Task: estimate the r²SCAN result for the (110) surface of Zr2Co6B (Fm-3m) (ending in 2 Co over Zr2Co2B).
Answer: outward displacement of the outermost Co atoms relative to the slab centre -0.12 Å

Q: What does r2SCAN+U give for the (001) surface plane of Cr₂Ba₃O₈ (C2, No. 5) (terminated by Ba over 3 O)?
A: The outward displacement of the outermost Ba atoms relative to the slab centre is -0.15 Å.